First-principles data

With r²SCAN+rVV10, we obtain for Ni_4 on clean rutile TiO$_{2}$(110) (unreacted with the surface) (remark: this method missed its lab check; depends on the slab's thickness) an energy of the heaped or upright form less the flat-lying form of -0.07 eV.
Calculations on Bi_5 on clean TaC(100) (unreacted with the surface) with r²SCAN+rVV10 (remark: this method missed its lab check) yield an energy of the heaped or upright form less the flat-lying form of 0.03 eV.
With HSE06+D3(BJ)//r²SCAN+rVV10, we obtain for a 2-atom niobium nucleus on the surface of monolayer WS$_{2}$ (unreacted with the surface) (remark: the same calculation in r2SCAN+rVV10 missed its lab check) an energy of the heaped or upright form less the flat-lying form of 1.24 eV.
Calculations on Au_4 on ML 1T-PtSe$_{2}$ (unreacted with the surface) with r²SCAN+rVV10 (remark: this method missed its lab check) yield an energy of the heaped or upright form less the flat-lying form of -0.43 eV.
Calculations on a 5-atom Mn cluster on bare Ta-terminated θ-TaN(0001) (unreacted with the surface) with RPBE (remark: the same calculation in r2SCAN+rVV10 missed its lab check; a larger cell may hold a lower, longer shape; the heaped form may be barely stable, or a saddle) yield an energy of the heaped or upright form less the flat-lying form of 1.19 eV.
Calculations on In_4 on clean RuAl(110) (unreacted with the surface) with r²SCAN+rVV10 (remark: this method missed its lab check; a larger cell may hold a lower, longer shape; the slab's magnetism may be an artefact) yield an energy of the heaped or upright form less the flat-lying form of 0.86 eV.
Calculations on a 6-atom Mg cluster on bare Si(100), with buckled dimers (p(2×2)) (unreacted with the surface) with HSE06+D3(BJ)//r²SCAN+rVV10 (remark: the same calculation in r2SCAN+rVV10 missed its lab check; may include a change of the surface itself; an atom lies within the surface; the program warned about an electronic state) yield an energy of the heaped or upright form less the flat-lying form of 0.76 eV.
Calculations on Zn_4 on clean GaN(10-10) (unreacted with the surface) with r²SCAN+rVV10 (remark: this method missed its lab check) yield an energy of the heaped or upright form less the flat-lying form of 0.90 eV.
Calculations on 5-atom Nb cluster on the Ta(110) surface (unreacted with the surface) with RPBE (remark: the same calculation in r2SCAN+rVV10 missed its lab check) yield an energy of the heaped or upright form less the flat-lying form of 0.73 eV.
Calculations on 5-atom Mg cluster on the Ir(111) surface (unreacted with the surface) with DFT (PBEsol) (remark: the same calculation in r2SCAN+rVV10 missed its lab check) yield an energy of the heaped or upright form less the flat-lying form of 1.22 eV.
Calculations on In_3/β-Si$_{3}$N$_{4}$(10-10) with surface NH$_{2}$ and NH densities of 4.5 and 4.5 nm⁻², respectively (unreacted with the surface) with DFT (PBEsol) (remark: the same calculation in r2SCAN+rVV10 missed its lab check; may include a change of the surface itself; the flat form isn't level) yield an energy of the heaped or upright form less the flat-lying form of 0.14 eV.
Calculations on a 5-atom Mn cluster on Ag(111) (unreacted with the surface) with DFT (PBEsol) (remark: the same calculation in r2SCAN+rVV10 missed its lab check) yield an energy of the heaped or upright form less the flat-lying form of 0.15 eV.